[r2SCAN+D3(BJ)-ATM+SOC] orthorhombic Ti₃Ta₅C₈ (C222, no. 21), Mg on the Ti site (site 2 of 2), 1-in-6 replacement: DOS near EF (about ±0.4 eV) = 0.262 states/eV per atom
[DFT-r2SCAN] Ca2CuO3 (Immm), H substituting for O (next to 1 Cu), 16.7% H (remark: doubtful: the average over energy may be far from the value at the Fermi level itself, and can even change the other way): DOS near EF (about ±0.4 eV) = 0.243 states/eV per atom